[ωB97X-D3(BJ)] gaseous AsH2Ph⁺, doublet, cation of: phenylarsine: Hirshfeld partial charge on arsenic = 0.46 e, Hirshfeld charge of each terminal hydrogen attached directly to the central arsenic = 0.07 e, Hirshfeld charge on the phenyl ligand = 0.40 e, Hirshfeld ρs(As) = 0.56, Hirshfeld spin population on each terminal H atom bonded to the central As = 0.04, Hirshfeld spin population on the phenyl ligand = 0.35
[transition-state theory on r2SCAN+rVV10] SiO2 (amorphous), reaction Si-O + HF → Si-F + H-O of one molecule with one Si-O bond, at one 1.63 Å bond picked as typical, with the attacked Si bonded to 4 O, and the leaving O to 2 Si at an angle of 126° to the bond (remark: not checked against measurements; a learned potential made the glass; may be several orders of magnitude too high; the highest of 2 saddles; no tunnelling or back reaction): log10 of the rate constant in s⁻¹ from the pre-reaction complex at 25 °C = -11.2, log10 of the number of reactions per bond per second at 25 °C when equilibrated with the gas at 1 bar = -11.2
[ωB97M-V//r2SCAN+rVV10] amorphous Si3N4 with surface densities of 4.3 NH2 and 4.3 NH per nm², reaction N-H* + BCl3 → N-BCl2* + HCl, 1.16 nm² cell (remark: not checked against measurements; its edge-sharing tetrahedra may be unusually reactive; one patch of a glass that a learned potential made; the adsorbed by-product has given its proton to another atom; the slab has a lower form): reaction energy from the separated reactants to the adsorbed products = -1.45 eV, product desorption energy = 0.77 eV
[ωB97X-D3(BJ)] reactant complex of the gas-phase abstraction Ir(EtCp)(cod) + H → Ir(cyclo[C(CH2CH2)CHCHCHCH])(cod) + H2, doublet; cod: 1,5-cyclooctadiene: r_C–H (bond cleaved in the reaction) = 1.10 angstrom, carbon-hydrogen bond order from Mayer analysis for the bond that the reaction breaks = 0.97, interatomic distance for the H-H bond made in the reaction = 6.53 angstrom, H–H Mayer bond order (bond formed in the reaction) = 0.00
[r2SCAN+rVV10] amorphous Al2O3 with 7.2 OH per nm², carrying the product of Mo(cht)(CO)3 → Mo(cht)(CO)2* + CO, reaction Mo(cht)(CO)2* + H2 → Mo(cht)(CO)(H2)* + CO, 1.11 nm² cell (remark: one patch of a glass that a learned potential made; the slab has a lower form): bond distance of the new Mo-H bond in the final state = 1.85 angstrom
[LDA] P21/c Hf0.5Zr0.5O2 with 18.8% of the cations replaced by Si, stress-free, one quasi-random Hf13Zr13Si6O64 cell: mean static k value at fixed strain = 18.0, smallest principal value of εr^S (static) = 16.2, median principal value of the static relative permittivity tensor, constant strain = 18.5, largest principal static relative permittivity ε^S = 19.3
[RPBE] hcp Ru (11-23)[1-100] symmetric tilt grain boundary containing O, one solute atom per 0.83 nm² (remark: only its sign in r2SCAN was checked against measurements): effect of solute on work of separation, per solute atom, Rice-Wang (positive = cohesion-enhancing, negative = embrittling), ground-state solute site on either fracture surface = -2.63 eV
[ωB97M-V/SMD//B3LYP-D4] scission of the B–O bond in the borosilicate glass model cluster B(OH)2-OSi(OH)3 by aqueous HF2⁻, 3 further explicit waters, etchant at 1 mol/L, associative path (remark: this method missed its lab check): ΔE_elec of the reactant complex vs. separated reactants = -64.3 kJ/mol, electronic energy of TS1 (B–F bond formation and H transfer) relative to the separated reactants = -27.3 kJ/mol, electronic energy of adduct IM1 with respect to the separated reactants = -76.8 kJ/mol, electronic energy ΔE of the second TS (transfer of H) measured from the separated reactants = -60.4 kJ/mol, E_elec rel. to isolated reactants (2nd intermediate, adduct) = -63.8 kJ/mol, electronic energy of TS3 (B–O bond cleavage and H transfer) relative to separated reactants = -35.9 kJ/mol
[r2SCAN+rVV10] one cobalt atom on free-standing monolayer 1H-WS2 with oxygen in place of one sulfur of the upper face, where it lands from below: Co Bader charge = 0.50 e, Hirshfeld magnetic moment of Co = 1.12 μB, total magnetic moment = 1 μB, nearest-neighbor Co–S distance = 2.10 angstrom, nearest-neighbor Co–W distance = 2.52 angstrom
[r2SCAN with HSE06 band edges] Si, cobalt interstitial defect (Co_i) (remark: a lower state may be missing; a charge may not be stable): q_min (lowest stable charge state) = -1 e
[transition-state theory on rev-vdW-DF2//r2SCAN+rVV10] clean (110) surface of molybdenum, HfCl4 adsorbed on a full inhibitor layer of acetic acid (bound by AcOH → C2H3O* + O* + ½ H2; 3.9 per nm²), less one molecule per cell,, 1.54 nm² cell, gas at 10 Pa (remark: not checked against measurements; with estimated vibrations): log10 of the equilibrium site occupancy (fraction of sites) by the intact molecule at 250 °C, neglecting reactions = 0.0
[r2SCAN + T-matrix and Boltzmann transport] rutile SnO2 (P42/mnm), P on Sn's site, charge +1, no free-carrier scattering, 1e20 defects/cm³ (remark: this method missed its lab check on dopants that give free carriers; the defect's scattering is probably a little low): mean phonon-defect scattering rate τ⁻¹ at 1.5 THz from the force-constant perturbation VK alone = 0.52 ns⁻¹, mean phonon-defect scattering rate τ⁻¹ at 2 THz from the force-constant perturbation VK alone = 1.9 ns⁻¹, mean phonon-defect scattering rate τ⁻¹ at 3 THz from the force-constant perturbation VK alone = 37 ns⁻¹, mean phonon-defect scattering rate τ⁻¹ at 4 THz from the force-constant perturbation VK alone = 69 ns⁻¹, mean phonon-defect scattering rate τ⁻¹ at 6 THz from the force-constant perturbation VK alone = 81 ns⁻¹, mean phonon-defect scattering rate τ⁻¹ at 8 THz from the force-constant perturbation VK alone = 120 ns⁻¹
[ωB97M-V/SMD//B3LYP-D4] Ge-Si bond-breaking step in wet etching of SiGe (modeled by the GeF3-SiH3 cluster) by liquid water, 3 further explicit waters, in pure water, an alternative to the lowest path found, associative path (remark: this method missed its lab check; ωB97M-V's barriers for Ge and SiGe are far above those from measured etch rates): Gibbs free energy barrier at 25 °C (largest rise from the reactants or any preceding minimum) = 195.2 kJ/mol
[HSE06-D3(BJ)//r2SCAN+rVV10] H-covered GaN(0001), neutral O atom on N's site, H on three top atoms in four, 1.05 nm² cell (remark: r2SCAN+rVV10 missed its lab check; the polar slab has an unscreened field; the reference has a trapped carrier, so it depends on that one's depth): segregation energy, 6th atomic layer → 2nd atomic layer (negative = favourable) = -1.16 eV, energy change on moving the atom from the sixth to the fourth layer = -0.45 eV
[HSE06 on r2SCAN geometries] amorphous Ga-Zn mixed oxide with a molar Ga-to-Zn ratio of 1:1, O atom (bonded to 1 Ga and 2 Zn; 1.73 Å from the defect) at interstitial H (charge +1; as a hydroxyl; nearest metals Ga at 2.4 Å, Ga at 2.6 Å, Zn at 2.6 Å, Zn at 2.6 Å and Zn at 2.6 Å) (remark: such values missed their lab check; a learned potential made the glass; includes a lasting rearrangement of the glass): C_Q (e²qQ/h) of ¹⁷O = 4.08 MHz
[PBE0-D3(BJ)/SMD//B3LYP-D4 with no outer waters] aqueous conversion of [MnF4(H2O)2]⁻ (octahedral, quintet) to [MnF4(H2O)]⁻ (square pyramidal, quintet), balanced by liquid water (remark: not checked against measurements): standard free energy change ΔG° at 25 °C = -0.5 kJ/mol
[r2SCAN] Al substituting for Sc at the coincidence interface of Al3Sc(111) with N-terminated TiN(111), one antisite atom per 0.87 nm², matched at 1:4 surface cells, rotated by 0°, TiN strained by -3.4% and -3.4% (remark: not checked against measurements; an idealized interface, with no sites tried inside the TiN): E_seg at the most stable segregation site, relative to a substitutional site in bulk Al3Sc (negative if bound) = -1.22 eV
[r2SCAN-D4//ωB97X-D3(BJ)] gas-phase electron-impact dissociative ionization BOBr + e⁻ → Br⁺ + BO + 2e⁻ (remark: not checked against measurements): 0 K thermochemical limit for the reaction = 16.15 eV
[HSE06] Pca2₁ Hf0.5Zr0.5O2 with 3.12% Gd on cation sites and 1.56% F on anion sites, stress-free, one quasi-random Zr16Hf15GdO63F cell (remark: not checked against measurements): bulk modulus (Voigt–Reuss–Hill average) = 211 GPa, Hill average of the shear modulus, μH = 111 GPa
[r2SCAN+rVV10] bilayer of H-MoSTe (S-Mo-Te from the bottom) on WSe2 with its upper layer shifted 5/6 of the cell's long diagonal from AbA AbA stacking, sites lettered from the bottom, anions in capitals, strained to a common lattice, AbA BcB is at 1/3 (remark: not checked against measurements): total energy relative to the AbA BcB configuration = 53.80 meV per unit cell, distance from the top atomic plane of the lower layer to the bottom atomic plane of the upper layer = 3.505 angstrom, potential step ΔV (upper minus lower vacuum) = 1440.0 mV
[transition-state theory on r2SCAN+rVV10] Ag/Ag(111), single adatom at an A-type step (remark: this method missed its lab check on barriers): downhill hop rate across the step edge, per path, 25 °C = 21000 s⁻¹, downhill hop rate across the step edge, per path, 100 °C = 790000 s⁻¹, downhill hop rate across the step edge, per path, 250 °C = 4.9e+07 s⁻¹, downhill hop rate across the step edge, per path, 400 °C = 4.8e+08 s⁻¹
[ωB97X-D3(BJ)] gaseous SeCl(SMe), name: chloro(methanethiolato)selenium: Hirshfeld partial charge on selenium = 0.10 e, Hirshfeld partial charge on chlorine = -0.13 e, Hirshfeld charge on the methanethiolato ligand = 0.03 e
[r2SCAN+rVV10] amorphous HfSiO4, one Kr atom, at one cell's bottleneck, in a ring of 4 Hf, 2 Si and 6 O atoms, centred 2.04 Å from the nearest atom of the undisturbed glass, closest contact Kr to O 2.67 Å (remark: not checked against measurements; a learned potential made the glass; the top is approximate, as no saddle converged): percolation barrier for permeation through the glass, measured from the free gas = 1.99 eV, percolation barrier for diffusion through the glass, measured from the deepest site = 2.41 eV, ΔE_ZPE for the barrier to permeation = 0.02 eV
[r2SCAN with HSE06 band edges] monoclinic ZrO2, hydrogen interstitial defect (H_i) (remark: a lower state may be missing): maximum stable charge state, q_max = 1 e, q_min (lowest stable charge state) = -1 e
[ωB97M-V//ωB97X-D3(BJ)] gas-phase fragmentation of the BeS anion to S⁻ and neutral Be (remark: not checked against measurements): E_diss at 0 K = 3.38 eV
[LAK on r2SCAN geometries] amorphous phase of In-Ga-Zn-O with 4:2:3 cation stoichiometry, O atom (bonded to 2 In and 1 Ga; 1.83 Å from the defect) at interstitial H (charge +1; as a hydroxyl; nearest metals In at 2.6 Å, In at 2.6 Å, In at 2.7 Å, Ga at 2.8 Å and In at 3.0 Å) (remark: such values missed their lab check; a learned potential made the glass): C_Q (e²qQ/h) of ¹⁷O = 4.14 MHz
[HSE06 on r2SCAN geometries] a-Ga2O3, O atom (bonded to 4 Ga; 2.89 Å from the defect) at an O vacancy holding two H (charge 0; as two H on metals; the missing O was bonded to 3 Ga; nearest metals Ga at 1.6 Å, Ga at 1.8 Å, Ga at 2.7 Å, Ga at 2.8 Å and Ga at 3.4 Å) (remark: such values missed their lab check; a learned potential made the glass): C_Q (e²qQ/h) of ¹⁷O = -1.69 MHz
[HSE06 on r2SCAN geometries] amorphous In-Ga-Zn oxide (In:Ga:Zn = 2:1:1), Zn atom (bonded to 4 O; 3.34 Å from the defect) at an O vacancy (charge 0; the missing O was bonded to 1 Ga and 2 Zn; nearest metals Ga at 1.6 Å, Zn at 1.6 Å, Zn at 2.8 Å, Zn at 3.0 Å and Zn at 3.3 Å) (remark: such values missed their lab check; a learned potential made the glass): ⁶⁷Zn NQCC (C_Q) = 9.7 MHz
[rev-vdW-DF2//r2SCAN+rVV10] otherwise H-terminated 4H-SiC(000-1) with bilayer steps, reaction Br* + H* → HBr(g) (recombinative desorption) at two neighbouring atoms of a step's edge (Si-Br and Si-H), 2.62 nm² cell (remark: r2SCAN+rVV10 missed its lab check on barriers; a spin crossing wasn't calculated; a structure isn't fully relaxed; its electronic state is in doubt; the saddle may be that of another motion): max(Ej − Ei) over all states i and later states j of the reaction path, including the desorbed state = 4.02 eV
[scalar-relativistic MP2] an isolated pair of neutral Pb and Bi atoms, lowest electronic state found, head-on collision, by centre-of-mass energy (remark: not checked against measurements; lacks spin-orbit coupling, which matters here): classical turning point at 1 eV = 2.148 angstrom, classical turning point at 3 eV = 2.047 angstrom, classical turning point at 10 eV = 1.857 angstrom, classical turning point at 30 eV = 1.625 angstrom, classical turning point at 100 eV = 1.346 angstrom
[HSE06 on r2SCAN geometries] amorphous phase of In-Ga-Zn-O with 4:1:1 cation stoichiometry, Ga atom (bonded to 4 O; 2.37 Å from the defect) at interstitial H (charge -1; as a hydroxyl; nearest metals Ga at 2.4 Å, In at 2.6 Å, In at 2.7 Å, In at 2.8 Å and In at 3.2 Å) (remark: such values missed their lab check; a learned potential made the glass; metals trap two of the electrons, and in HSE06 such forms are almost never as stable as charge +1; includes a lasting rearrangement of the glass; the sign means little, as η is near 1): ⁷¹Ga quadrupolar coupling constant C_Q = -18.8 MHz
[a collision-limit estimate on CCSD(T)//PBE0-D3(BJ)] gas-phase reaction ZrF4(NH2Me) → ZrF4 + MeNH2 (remark: not checked against measurements): log10 of an upper bound on the high-pressure rate constant in s⁻¹ at 200 °C = 5.5, log10 of an upper bound on the high-pressure rate constant in s⁻¹ at 300 °C = 7.6, log10 of an upper bound on the high-pressure rate constant in s⁻¹ at 400 °C = 9.1